PBEsol run on Si: silicon with 2 Sb added and 1 Si removed, in charge state +1, structure b3d112 finished: energy from the start = 0.42 eV